DFT results

[r2SCAN+D3(BJ)] rhombohedral C6H18B3Cl6N3Si3 (R3c, #161): calculated smallest valence-to-conduction band gap at the same k-point = 5.909 eV